First-principles data

## Rb3Ca2SnCl9 (P-3m1)
r2SCAN+rVV10 shifted to the HSE06 gap results
direct absorption onset at α = 1 μm⁻¹: 4.84 eV
calculated absorption onset energy minus bandgap: 0.21 eV
direct absorption onset at α = 10 μm⁻¹: 4.91 eV
direct absorption coefficient at 589 nm: 0.00 per μm
ideal solar cell efficiency for a 0.5 μm thick absorber with direct absorption only: 0.0 %

## TaWTe4 (Pmn21)
r2SCAN+rVV10 results
number of electrons in occupied 5d states per Ta atom: 4.1
Ta 5d-band center vs. EF (occupied states): -2.40 eV
number of electrons in occupied 5d states per W atom: 5.1
W 5d-band center vs. EF (occupied states): -2.46 eV
number of electrons in occupied 5s states per Te atom: 1.8
Te 5s-band center vs. EF (occupied states): -11.36 eV

## CeIrIn₂ (Cmcm)
r2SCAN results
formation energy per atom: -0.66 eV/atom

## C4H5ClN2O4 (P21/c)
r2SCAN+rVV10 results
calculated band gap: 3.39 eV

## LiCu₂PdCl₆ (P1)
r2SCAN results
average volume per atom: 21.4 Å3/atom

## Ca₈Pd₂In (C2/m)
r2SCAN results
remark: elastically unstable
C11: 53.3 GPa
C12: 17.8 GPa
C13: 20.0 GPa
C22: 62.7 GPa
C23: 14.8 GPa
C33: 45.9 GPa

## Ba10MgMn6O24F2 (P1)
HSE06 results
calculated band gap: 2.72 eV

## MgHf₃Rh₄ (R-3m)
r2SCAN results
Vzz(Mg): 0.19 ×10²¹ V/m²
(Vxx − Vyy)/Vzz at the Mg site: 0.00
absolute value of eQV_zz/h at the magnesium nucleus: 0.892 MHz
highest NQR transition frequency for Mg: 0.268 MHz

## ZrNbCu (P4/nmm)
r2SCAN results
interband ε2 at 3 eV: 20
interband ε2 at 5 eV: 12

## Sb₂PoSe₂ (R3m)
r2SCAN+rVV10 results
occupied Se 4p band centre relative to the VBM: -2.93 eV

## MnInCrS₄ (Imma)
r2SCAN shifted to the HSE06 gap results
calculated absorption onset energy minus bandgap: 0.14 eV
direct absorption onset at α = 10 μm⁻¹: 2.81 eV
direct absorption coefficient at 589 nm: 0.00 per μm
ideal solar cell efficiency for a 0.5 μm thick absorber with direct absorption only: 13.8 %

## MgPtZn (Amm2)
r2SCAN results
abs. cross section per particle volume (small sphere in water, 400–700 nm): 21 μm²/μm³
abs. cross section per particle volume (small sphere in water, 700–1350 nm): 4.0 μm²/μm³